First-principles data

Within SCAN, MgScZr2 (#25) is found to have an average DOS within approximately ±0.2 eV of the Fermi level of 0.929 states/eV per atom and an average vF of 2.416 10⁵ m/s.
TaCo4Al5 (#123) was studied in HISS+SOC, where its average DOS within approximately ±0.2 eV of the Fermi level equals 0.230 states/eV per atom.
Within DFT-PBEsol, TmBi2S4Br (P4/mmm) is found to have an average DOS within approximately ±0.2 eV of the Fermi level of 0.930 states/eV per atom, a spin polarization near the Fermi level of -83.02 % and a maximum local spin moment of 1.552 μ_B.
RuPb (#221) was studied in r²SCAN-L (remark: doubtful), where its average DOS within approximately ±0.2 eV of the Fermi level equals 0.295 states/eV per atom.
Within HISS, Zr3In (Pmmm) is found to have an average DOS within approximately ±0.2 eV of the Fermi level of 0.829 states/eV per atom.
TiNiIrSn (#119) was studied in r²SCAN+rVV10 (remark: doubtful: the average over energy may be far from the value at the Fermi level itself, and can even change the other way), where its average DOS within approximately ±0.2 eV of the Fermi level equals 0.161 states/eV per atom, its average vF equals 2.736 10⁵ m/s and its spin polarization near the Fermi level equals -9.88 %.
CaCu2AlS4 (#121) was studied in HSEsol+SOC (remark: doubtful: the average over energy may be far from the value at the Fermi level itself, and can even change the other way), where its average DOS within approximately ±0.2 eV of the Fermi level equals 0.307 states/eV per atom.
trigonal BaSi2 (+1.5% biaxial strain in the (10-10) plane, other dimensions held) was studied in SOGGA, where its average DOS within approximately ±0.2 eV of the Fermi level equals 0.396 states/eV per atom, its average vF equals 5.885 10⁵ m/s, its E_strain equals 4.709 meV per atom and its average in-plane stress (tensile positive) equals 1.959 GPa.
ScCu5 (#216) was studied in PBEsol+SOC, where its average DOS within approximately ±0.2 eV of the Fermi level equals 0.599 states/eV per atom.
Within r²SCAN+SOC, AgAu5Sn2 (#139) is found to have an average DOS within approximately ±0.2 eV of the Fermi level of 0.340 states/eV per atom.
TiMoSSe3 (#156) (+1.6% biaxial strain in the (0001) plane, other dimensions held) was studied in rVV10, where its average DOS within approximately ±0.2 eV of the Fermi level equals 0.447 states/eV per atom, its E_strain equals 6.306 meV per atom and its average in-plane stress (tensile positive) equals 2.825 GPa.
Within DFT-PBEsol, V3Al (P4/mmm) (-2.4% biaxial strain in the (100) plane) is found to have an average DOS within approximately ±0.2 eV of the Fermi level of 0.779 states/eV per atom, an average vF of 2.651 10⁵ m/s, an E_strain of 13.48 meV per atom and an average in-plane stress (tensile positive) of -6.582 GPa.
Within DFT-PBEsol, ZrGeSb (#129) (-1% uniaxial strain along [001]) is found to have an average DOS within approximately ±0.2 eV of the Fermi level of 0.332 states/eV per atom, an E_strain of 1.210 meV per atom and a uniaxial normal stress (compression negative) of -1.945 GPa.
Within DFT (r2SCAN), Y2Ni2Al (#71) is found to have an average DOS within approximately ±0.2 eV of the Fermi level of 0.657 states/eV per atom.
Co4PtAl5 (#123) (+2.25% shear strain between [110] and [001]) was studied in TASK, where its average DOS within approximately ±0.2 eV of the Fermi level equals 0.268 states/eV per atom.
LiCu3 (Pm-3m) was studied in DFT (r2SCAN), where its average DOS within approximately ±0.2 eV of the Fermi level equals 0.331 states/eV per atom.